Q: What does PBEsol ΔSCF on r2SCAN+rVV10 geometries give for a surface Ti atom (bonded to 5 O, and to O of the adsorbate; 0.7 Å below the adsorbate-free surface's top heavy atom) beside intact adsorbed iPrOH on pristine anatase TiO2(101) (surface concentration Γ = 0.86 nm⁻²) (remark: its calibration, in a metal, may not carry over; less sure for a transition metal in a compound)?
A: The Ti 2p3/2 core ionization energy (relative to the vacuum level of the surface with no adsorbate, calibrated using one experimental peak) is 463.02 eV.

Q: What does RPBE ΔSCF on r2SCAN+rVV10 geometries give for a Ti atom (in I3Ti; bonded to 3 I, and to 4 W of the surface) of reacted TiI4 (split into I3Ti (on W) and I (on W)) on pristine W(110) (surface concentration Γ = 0.88 nm⁻²) (remark: its lab check passed, but had no case like this; its calibration, in a metal, may not carry over; other products may be lower; less sure for a transition metal in a compound)?
A: The BE(Ti 2p3/2) relative to the Fermi edge with single-line experimental calibration is 454.06 eV.

Task: estimate the r2SCAN ΔSCF on r2SCAN+rVV10 geometries result for a surface Ti atom (bonded to H and 8 Si; 0.1 Å below the adsorbate-free surface's top heavy atom) beside reacted AlHMe2 (split into C2H6Al (on Si and Ti) and H (on Si and Ti)) on bare C54-TiSi2(001) (coverage 0.64 per nm²) (remark: its lab check passed, but had no case like this; the thin slab distorts; the surface is metastable, as it has a lower form; its calibration, in a metal, may not carry over; other products may be lower).
Answer: BE(Ti 2p3/2) relative to the Fermi edge with single-line experimental calibration 453.70 eV

Q: What does PBEsol ΔSCF on r2SCAN+rVV10 geometries give for a surface Ti atom (bonded to 5 N, and to F of the adsorbate; level with the adsorbate-free surface's top heavy atom; one of 4 alike) beside the adsorbed product of the step WF6 → WF5* + F* on pristine TiN(100) (surface concentration Γ = 0.86 nm⁻²) (remark: its lab check passed, but had no case like this; the program warned about the relaxation's electronic state; its calibration, in a metal, may not carry over; the product may have lower forms)?
A: The BE(Ti 2p3/2) relative to the Fermi edge with single-line experimental calibration is 454.90 eV.

Q: What does PBEsol ΔSCF on r2SCAN geometries give for a Ti atom (bonded to 1 O at 1.97 Å and 5 N at 2.10 to 2.15 Å; 2.0 Å from the defect's centre; in the electrode's outer plane) at an O vacancy (2.0 Å into the amorphous ZrO2 from the electrode's outer plane) in a stack of amorphous ZrO2 sandwiched between TiN(001) electrodes with 5.2 additional O atoms/nm² (remark: atoms' shifts narrowly missed their lab check; one small model of the interface; includes a wider rearrangement of the stack; atoms move off their sites; the defect has rebonded away from its first site)?
A: The Ti 2p3/2 XPS peak position in binding energy (E_F = 0, calibrated to one measured peak) is 456.16 eV, the Ti 2p core-level shift (CLS) referenced to the mean binding energy within the electrode in the absence of the defect is 0.63 eV, the initial-state term of the Ti 2p XPS chemical shift, measured from the mean peak position within the electrode of the model without the defect is 0.66 eV and the final-state (FS) part of the titanium 2p photoemission shift from the average line inside the electrode before the defect is introduced is -0.03 eV.